MgCdHg3S5 in R3m, -3% biaxial strain in the (10-10) plane
functional: HSE
computed lowest direct band-gap energy E_dir: 1.049 eV

BaCF in C2/m, +1.2% (001) biaxial strain
functional: HSE
computed lowest direct band-gap energy E_dir: 4.732 eV

RbCdCl3 (rubidium cadmium chloride) in P6_3/mmc, +1.5% biaxial strain in (10-10), no Poisson relaxation
functional: TASK
computed lowest direct band-gap energy E_dir: 5.690 eV

Nb5TaZr2Se12 in P1
functional: DD-RSH-CAM
computed lowest direct band-gap energy E_dir: 1.053 eV

thortveitite (scandium disilicate), external pressure of 6 GPa
functional: EV93
computed lowest direct band-gap energy E_dir: 4.919 eV

In2LaCsI6 in R3, +1.6% biaxial strain in (0001), no Poisson relaxation
functional: HSE03
computed lowest direct band-gap energy E_dir: 3.087 eV

ScSbO4 in Cmmm
functional: HSE
computed lowest direct band-gap energy E_dir: 3.383 eV

Zn2SeTe in R3m
functional: HSE
computed lowest direct band-gap energy E_dir: 1.532 eV
observed: ZnSe0.5Te0.5 (alloy, F-43m): band gap 2.12 eV